Computed values

HSE06 on r2SCAN geometries predicts that an In atom (bonded to 5 O; 3.20 Å from the defect) at interstitial H (charge +1; as a hydroxyl; nearest metals Ga at 2.4 Å, Ga at 2.6 Å, Zn at 2.7 Å, Zn at 2.9 Å and In at 3.2 Å) in InGaZnO₄ in a low-density amorphous state at 4.75 g/cm³ (remark: such values missed their lab check, which had only other elements; a learned potential made the glass) has a C_Q(¹¹⁵In) of 129 MHz.

ωB97M-V//ωB97X-D3(BJ) predicts that gaseous WFCl3 (name: trichlorofluorotungsten) (remark: not checked against measurements) has an ionization energy without geometry relaxation of 8.62 eV, an IE_ad of 8.32 eV, an EA_vert of 1.48 eV, an adiabatic electron affinity (EA_a) of 2.31 eV and a vertical photodetachment energy of the anion of 3.49 eV.

a mean-field microkinetic model on r2SCAN+rVV10//rev-vdW-DF2 (worse than guessing on published processes) predicts that the Ru(TMM)(CO)₃/O₂/NH₃ ABC-type thermal ALD process for Ru on Ru(0001) (doses: 10 Pa for 2 s then 100 Pa for 10 s then 100 Pa for 10 s, with 5 s purges, tmm: trimethylenemethane) (remark: this model missed its lab check; the model has no sink for the precursor's carbon, so any that stays limits growth; no sign that the precursor is stable) has a highest temperature of the ALD window, scanned from 50 to 400 °C of 400 °C.

BEEF-vdW on rescaled rev-vdW-DF2 geometries gives P(ads) on the (Ni,Si)-terminated (010) face of NiSi (axes b < a < c, 1.7 P atoms/nm², most stable site) (remark: the same calculation in rev-vdW-DF2 missed its lab check on pure metals) an adsorption energy for PH₃(g) + * → P* + 3/2 H₂(g) (negative if exothermic) of -1.35 eV.